Ti3Al (P63/mmc), (0001) surface, 9.2 Å film
functional: WC
remark: doubtful: it includes the strain energy of another functional's geometry
surface energy σ: 2.14 J/m2

orthorhombic nickel trialuminide (Pnma), (010) slab, 7.3-Å-thick slab
functional: EAM (force field)
surface energy σ: 1.44 J/m2

PdNiGe2 (Pmn21), (100) surface, 5.3 Å film
functional: r2SCAN
remark: doubtful: it includes the strain energy of another functional's geometry
surface energy σ: 1.23 J/m2

hexagonal CN2Nb3 (P-6m2), (11-20) slab, 7.5-Å-thick slab
functional: PBE
surface energy σ: 2.73 J/m2

monoclinic Ta-W-Mo compound TaW2Mo2 (C2/m), (100) slab, 6.5-Å-thick slab
functional: PBEsol
surface energy σ: 3.84 J/m2

tetragonal Al-Cd compound Al2Cd (I4/mmm), (100) slab, 6.1-Å-thick slab
functional: PBEsol
remark: doubtful: it includes the strain energy of another functional's geometry
surface energy σ: 0.90 J/m2

α-quartz silicon(IV) oxide (P3_221), (0001) slab, 9.2-Å-thick slab
functional: Vashishta (force field)
surface energy σ: 0.35 J/m2
lab value: SiO2 (quartz, P3121): mean surface energy 0.78 J/m² (powder)

rhombohedral Ba2ClP (R-3m), (11-20) slab, 4.6-Å-thick slab
functional: PBEsol
surface energy σ: 0.51 J/m2

tetragonal Sc3Y2N5 (scandium yttrium nitride) (I4/mmm), (110) slab, 4.7-Å-thick slab
functional: r2SCAN+D3(BJ)-ATM
remark: doubtful: it includes the strain energy of another functional's geometry
surface energy σ: 1.30 J/m2

cubic Ni-Cu compound NiCu (Pm-3m), (110) slab, 4.0-Å-thick slab
functional: PBE
surface energy σ: 1.66 J/m2

orthorhombic Al-Cu compound AlCu (Pmmn), (001) slab, 10.3-Å-thick slab
functional: PBE
surface energy σ: 1.26 J/m2

zincblende mercury(II) telluride, (110) slab, 9.3-Å-thick slab
functional: PBEsol
surface energy σ: 0.17 J/m2